DFT results

formula & case & theory & remark & result \\
\hline
α-cristobalite SiO2(101) at a single-silanol coverage of 4.9 groups/nm² & etch step (*O)3Si(OCH3) + H2O(g) → (*O)3Si(OH) + CH3OH(g) (H2O replacing OCH3), 1.63 nm² cell & r2SCAN+rVV10 & charges from the smooth valence density & Bader charge of the reacting Si atom at the transition state 3.25 e; Bader charge of the reacting H atom at the transition state 0.66 e \\
NH2/NH-terminated amorphous Si3N4 (4.3 NH2/nm², 4.3 NH/nm²) & reaction [C4H7O2]* + MoO2Cl2 → Cl* + [C4H7O2]MoO2Cl at a full inhibitor layer of butanoic acid (bound by nPrCOOH + NH2* → C4H7O2* + NH3; 4.3 per nm²), less one molecule per cell,, 1.16 nm² cell & r2SCAN+rVV10 & an unconfirmed saddle; one patch of a glass that a learned potential made; the slab has a lower form & Bader charge of the reacting Si atom at the transition state 3.09 e; Bader charge of the reacting O atom at the transition state -1.25 e; Bader charge of the reacting Mo atom at the transition state 2.56 e; Bader charge of the reacting Cl atom at the transition state -0.75 e \\